Q: What does r2SCAN meta-GGA give for LaSc2NC2 (P-3m1)?
A: The energy of formation is -0.55 eV per atom.

Q: What does r2SCAN meta-GGA give for NbNi2Cu (I4/mmm)?
A: The energy of formation is -0.14 eV per atom.

Q: What does DFT-LDA give for Ba2CaPb3S6 (C2/m) (remark: doubtful: it includes the strain energy of another functional's geometry)?
A: The energy of formation is -1.40 eV per atom.

Task: estimate the PET-OMAD-S (machine-learned potential) result for CaAsN (P2_1/m).
Answer: energy of formation -0.73 eV per atom

Task: estimate the DFT (PBEsol) result for V6WGe (Pm-3).
Answer: energy of formation -0.19 eV per atom

Q: What does r2SCAN meta-GGA give for AgPbInS3 (Cm)?
A: The energy of formation is -0.54 eV per atom.

Q: What does HSE06 hybrid DFT give for Na4ZnSb2 (R-3m)?
A: The energy of formation is -0.43 eV per atom.

Task: estimate the MACE-MPA-0 (machine-learned potential) result for MgZnCdHgSe4 (I-4).
Answer: energy of formation -0.69 eV per atom

Q: What does DFT-LDA give for ordered Mg0.25Cd0.75Te (P3m1)?
A: The energy of formation is -0.41 eV per atom.

Q: What does vdW-DF give for SrCa2LaIr (P4/mmm)?
A: The energy of formation is -0.36 eV per atom.

Task: estimate the PET-OMat-S (machine-learned potential) result for Mg2ZnSi (Amm2).
Answer: energy of formation -0.06 eV per atom

Q: What does PET-MAD-S 1.6 (machine-learned potential) give for Nb4AlSiN2 (P-6m2)?
A: The energy of formation is -0.81 eV per atom.